{"formula": "otherwise H-terminated Si(111)", "case": "band of the wag of PH2 bonded to Si (one mode per cell) at the reacting site after the step PH3(g) → PH2* + H* (at two neighbouring top atoms (bare Si and bare Si)), slab model with a cell area of 1.2 nm²", "xc": "PBEsol", "remark": "not checked against measurements; the product may have lower forms", "absolute IR intensity A per cell (E-field perpendicular to the surface) [km/mol]": 0.1}
{"formula": "clean W(110) surface", "case": "surface W atom (bonded to 10 W, and to 2 C and Mo of the adsorbate; level with the adsorbate-free surface's top heavy atom) beside the adsorbed product of the step Mo(CO)6 → Mo(CO)5* + CO*, at a coverage of 0.88/nm²", "xc": "PBEsol ΔSCF on r2SCAN+rVV10 geometries", "remark": "its lab check passed, but had no case like this; the product may have lower forms", "Fermi-referenced W 4f7/2 XPS binding energy calibrated to a single measured peak [eV]": 31.04, "W 4f7/2 CLS relative to the substrate component [eV]": -0.35}
{"formula": "non-crystalline In–Ga–Zn oxide with [In]:[Ga]:[Zn] = 10:1:1", "case": "O atom (bonded to 3 In and 1 Zn; 3.36 Å from the defect) at interstitial H (charge -1; as H on metal; nearest metals In at 1.8 Å, In at 2.0 Å, Ga at 3.2 Å, In at 3.3 Å and Zn at 3.5 Å)", "xc": "LAK on r2SCAN geometries", "remark": "such values missed their lab check; a learned potential made the glass; usually not the lowest form at this charge", "¹⁷O quadrupole coupling constant (C_Q) [MHz]": 1.51}
{"formula": "an O vacancy near the interface of nitrided SiO2 on the polar faces of 4H-SiC", "case": "4.3 Å into the amorphous SiO2 from interface 2, the C face, (000-1), of 4H-SiC against nitrided SiO2, at a site bonded to 2 Si", "xc": "HSE06", "remark": "one site in one model; this method missed its lab check", "A_iso(29Si) of the atom with the highest spin population, q = +1 [MHz]": -1177.9}
{"formula": "zinc-blende ZnSe", "case": "substitutional arsenic on the zinc site (As_Zn)", "xc": "r2SCAN", "QTAIM charge of the As atom with the defect in the +2 charge state [e]": 0.65, "QTAIM charge of the As atom with the defect in the +1 charge state [e]": 0.65, "QTAIM charge of the As atom with the defect in the 0 charge state [e]": 0.42, "QTAIM charge of the As atom with the defect in the -1 charge state [e]": 0.17}
{"formula": "C6H6 adlayer/β-Mo2N(001) (Mo/N-terminated)", "case": "periodic surface cell of 1.08 square nanometres", "xc": "rev-vdW-DF2", "remark": "not checked against measurements; a forced packing, past saturation", "mean adsorption energy per adsorbate at 4.6 per nm² (negative values mean binding) [eV]": 0.21}
{"formula": "clean TiN(100)", "case": "reaction IMe → C5H8N2* (in which its C bonds to the surface's N; IMe = 1,3-dimethylimidazol-2-ylidene), 1.16 nm² periodic slab model", "xc": "r2SCAN+rVV10", "C–N separation at the saddle point for the bond that forms [Å]": 2.05, "lower bound on the imaginary frequency of the transition state [cm⁻¹]": 289}
{"formula": "the product complex of the gas-phase ligand exchange TiBr4 + AlH(CH3)2 → TiHBr3 + Al(CH3)2Br", "case": "singlet", "xc": "ωB97X-D3(BJ)", "ΔS with respect to the free reactants at 298 K and 1 bar [J/(mol K)]": -159.1, "Br–Al distance for the extra bond between the two reactants [Å]": 2.46, "bond order (Mayer) of the additional Br···Al bonding interaction between the reactants": 0.56, "Hirshfeld fragment charge (first reactant) [e]": 0.02}
{"formula": "tetragonal (P42/nmc) ZrO2 doped with 25 at.% Ce (cation basis)", "case": "relaxed lattice parameters and positions (zero stress), one Zr24Ce8O64 SQS, no configurational averaging", "xc": "HSE06", "remark": "not checked against measurements", "mean optical dielectric constant": 4.97}
{"formula": "gas-phase dissociative ionization e⁻ + MnCp(NH2) → Mn(NH2)⁺ + Cp + 2 e⁻", "xc": "PBE0-D3(BJ)//ωB97X-D3(BJ)", "remark": "not checked against measurements", "thermochemical threshold at 0 K [eV]": 10.33}
{"formula": "Si dangling bond with mixed Ge/O/Si backbonding near the interface of a HfO2/SiO2 stack on Si0.5Ge0.5(001) pseudomorphic to Si", "case": "0.4 Å into the Si0.5Ge0.5 from interface 4, the lower (001) face of Si0.5Ge0.5 against SiO2, Fermi level at the VBM of Si0.5Ge0.5, against H2 molecules", "xc": "HSE06", "remark": "one site in one model; not checked against measurements", "formation energy relative to the H-passivated site (q = +1) [eV]": 1.54, "formation energy relative to the H-passivated site (q = 0) [eV]": 1.37, "formation energy relative to the H-passivated site (q = -1) [eV]": 1.88}
{"formula": "molybdenum", "sg": "Im-3m", "case": "vacancy-mediated migration of nickel, substitutional on the Mo site, paired with V_Mo", "xc": "r2SCAN", "remark": "this method missed its lab check on differences between solutes", "Q with thermal equilibrium vacancies [eV]": 4.04, "Ea for diffusion at constant cv [eV]": 0.93}